First-principles data

At the HSE06-D3(BJ) level, the band of the O-H stretch of weakly hydrogen-bonded OH bonded to Si (the highest in wavenumber of 3 such; one mode per cell) at the reacting site after the step O-H* + HfI4 → O-HfI3* + HI on hydroxylated α-cristobalite SiO₂(101) (single silanols, 4.9 OH/nm²) (cell covering 1.6 square nanometres) (remark: the product may have lower forms) shows an average length of the stretching bonds of 0.959 Å.